When KBaMnO4 [#62] (temperature: 300 K) is calculated with r²SCAN+U, the phonon frequency below which 50% of the heat is carried is 47 cm^-1 and the phonon frequency below which 90% of the heat is carried is 326 cm^-1.

We ran r²SCAN+rVV10 on SiSe2 [#14] (temperature: 600 K) and found that its phonon frequency below which 50% of the heat is carried is 36 cm^-1 and its phonon frequency below which 90% of the heat is carried is 150 cm^-1.

When CeTi2O6 [#15] (temperature: 300 K) is calculated with r²SCAN, the phonon frequency below which 50% of the heat is carried is 61 cm^-1 and the phonon frequency below which 90% of the heat is carried is 280 cm^-1.

When diamond-cubic Ge (temperature: 600 K) is calculated with r²SCAN, the phonon frequency below which 50% of the heat is carried is 59 cm^-1 and the phonon frequency below which 90% of the heat is carried is 145 cm^-1.

When Ba2YScS5 [#36] (temperature: 300 K) is calculated with r²SCAN+rVV10, the phonon frequency below which 50% of the heat is carried is 41 cm^-1 and the phonon frequency below which 90% of the heat is carried is 162 cm^-1.

When rock salt CaO (temperature: 300 K) is calculated with r²SCAN, the phonon frequency below which 50% of the heat is carried is 155 cm^-1 and the phonon frequency below which 90% of the heat is carried is 280 cm^-1.

We ran r²SCAN+rVV10 on CrSbSe3 [#11] (temperature: 300 K) and found that its phonon frequency below which 50% of the heat is carried is 34 cm^-1 and its phonon frequency below which 90% of the heat is carried is 92 cm^-1.

We ran r²SCAN on FeB-type HfSi [Pnma] (at 300 K) and found that its phonon frequency below which 50% of the heat is carried is 87 cm^-1 and its phonon frequency below which 90% of the heat is carried is 128 cm^-1.